1. Na2ZrTeO6 (R-3): DD-RSH-CAM calculated widest gap near the Fermi level 6.140 eV, calculated gap between filled and empty levels 6.140 eV
2. Li2PbO3, (010)-oriented film, ca. 14 Å thick, outermost lead exchanged for tin: HSE06 calculated smallest direct gap 2.488 eV
3. AlInGe2O7 (Imma): r2SCAN hole mass (harmonic mean over directions) 1.612 m_e
4. VW2CN2 (P-6m2), (11-20)-oriented surface, 7.1 Å thin film: r2SCAN surface energy 3.32 J/m²
5. ZnIn2SSe3 (P1), substitutional Sb on the Se site (site 2 of 3), sublattice concentration 1/15: r2SCAN+rVV10 calculated widest gap near the Fermi level 0.638 eV, calculated gap between filled and empty levels 0.638 eV
6. CrAlSe3 (P21/m): TASK net magnetic moment 0.60 μB per atom
7. HfNb4MoN6 (R3): rSCAN (remark: doubtful: it includes the strain energy of another functional's geometry) formation energy -1.34 eV per atom
8. AuGaBrI3 (P1), sheet, 2 layers: LDA (remark: doubtful) hole mass (harmonic mean over directions) 0.907 m_e